{"formula": "CaTiMn4Si4", "sg": "C2/m", "xc": "PBEsol", "average of the 16 shortest interatomic distances from the Ti site [Å]": 2.997}